PBE0 gives C on N's site next to Li on Al's site in wurtzite AlN in P63mc (remark: C_N–Li_Al(+4) can rearrange into a lower defect; C_N–Li_Al(+4) may not be converged; C_N–Li_Al(+3) can rearrange into a lower defect; C_N–Li_Al can rearrange into a lower defect) a transition level above valence band (+4/+3) of 1.16 eV.

r2SCAN with HSE06 band edges gives C on O's site in wollastonite (CaSiO3) in P-1 (site 2i at 0.27 0.32 0.28) a unpaired electrons (charge +4) of 0.00, a unpaired electrons (charge +3) of 1, a unpaired electrons (charge +2) of 0.00, a unpaired electrons (charge +1) of 1, a unpaired electrons (charge 0) of 2 and a unpaired electrons (charge -1) of 1.

r2SCAN+rVV10 with HSE06 band edges predicts that a Te interstitial in tetragonal Al2CuAgTe4 in I-42m, No. 121 has a transition level above valence band (+1/0) of 0.45 eV and a transition level below conduction band (+1/0) of 1.04 eV.

HSE06 gives As on Si's site next to As on Si's site in alpha-quartz SiO2 in P3221 a metastable transition level above valence band (+2/+1) of 2.98 eV and a metastable transition level below conduction band (+2/+1) of 4.80 eV.

r2SCAN predicts that a (001)-oriented surface of tetragonal WCaBa2O6 in I4/m, No. 87 (O termination above 2 Ba, from the bulk band edges) has an electron affinity of 1.26 eV.

r2SCAN with HSE06 band edges predicts that a Ho vacancy in orthorhombic MoHoB4 in Pbam, No. 55 (Δμ at the growth limit of lowest defect ΔHf) (remark: further charges may be stable) has a formation energy with Fermi level in mid gap of 4.10 eV.

r2SCAN gives the (110) surface of Zr8Si in I4/mmm (ending in 2 Zr over Zr) a surface energy of 1.66 J/m2.

r2SCAN with HSE06 band edges gives Al incorporated on the Zn sublattice in hexagonal BaZnCO3F2 in P63/m, No. 176 a transition level above valence band (+1/0) of 6.06 eV, a transition level below conduction band (+1/0) of 1.08 eV, a transition level above valence band (0/-1) of 6.15 eV and a transition level below conduction band (0/-1) of 1.00 eV.

r2SCAN with HSE06 band edges predicts that As incorporated on the Ge sublattice in orthorhombic Ru2Ge3 in Pbcn, No. 60 (8d site (0.07, 0.22, 0.96), growth conditions most favorable to the defect) has a formation energy with Fermi level in mid gap of 0.45 eV.

r2SCAN gives a (010)-oriented surface of triclinic Mo3FeS4 in P-1, No. 2 (FeS termination above S) a moment within spheres of topmost atoms (Fe) of 3.23 μB.

PBE0 predicts that the H–vacancy complex (H(i)–V(Si)) in sinoite (Si2N2O) (remark: the host may rearrange around v_Si–H_i(+1); the host may rearrange around v_Si–H_i(-1)) has a transition level above valence band (+1/-1) of 2.37 eV.

HSE06 predicts that a (001)-oriented surface of triclinic C10H14CdN4O4 in P-1, No. 2 (H termination above H and H, from the bulk band edges) has an ionization energy of 6.56 eV.